DFT results

Within DFT-PBEsol, the (11-20) facet of Cd2SSe [#156] (4.2-Å-thick slab) is found to have an E_vac − E_CBM of 3.76 eV.

TeSe11 [#5] was studied in PBE+D3(BJ), where its K_0 equals 29 GPa.

Within DFT-PBEsol, the (110) facet of AlCu [#123] (14.0-Å-thick slab) is found to have a D(E) averaged from about 0.2 eV below to about 0.2 eV above E_F of 0.343 states/eV per atom.

Measurements on Sn (phase not stated) find a mean surface energy of 0.68 J/m² (at melting point). Within DFT-PBE, the (111) facet of face-centered cubic Sn (11.2-Å-thick slab) is found to have a surface energy γ of 0.28 J/m².

Within DFT-PBEsol, the (0001) facet of CoCu2 [#164] (19.0-Å-thick slab) is found to have a workfunction of 5.00 eV.

Within PET-MAD-S 1.6 (machine-learned potential), the (001) facet of AgZr2 [#139] (12.1-Å-thick slab) is found to have a surface energy γ of 2.53 J/m².

Within PET-MAD-S 1.6 (machine-learned potential), the (11-20) facet of InGa3As2Sb2 [#156] (6.4-Å-thick slab) is found to have a surface energy γ of 0.46 J/m².

A neutral vacancy on the Ni sublattice in CoNiAl2 [#123] (32-atom simulation cell, with respect to the elemental phases) was studied in MACE-MPA-0 (machine-learned potential), where its formation enthalpy equals 1.21 eV.

Mg-site Ag in beta-NaFeO2-type MgSiN2 (1 out of 8) was studied in DFT-PBEsol, where its a equals 5.265 Å, its length of lattice vector b equals 6.529 Å, its lattice constant c equals 5.016 Å, its mean dopant–neighbour distance over the 4 closest atoms equals 2.234 Å and its relative change in volume per atom equals 1.134 %.

Within SevenNet-0 (machine-learned potential), a neutral vacancy on the Si sublattice (next to 3 Co, 1 Ni and 6 Si) in Co3NiSi8 [#47] (24-atom simulation cell, with respect to the elemental phases) is found to have a formation enthalpy of 1.13 eV.

Within DFT-PBEsol, a (0001) thin film of MgCd3 (thickness ≈ 10 Å, Na substituted for the outermost Mg) is found to have a workfunction of 3.30 eV.

Within PBE+D3(BJ), a sheet of WMoS4 [Cm] (2 layers) (remark: doubtful) is found to have a CBM effective mass of 0.75 m_0.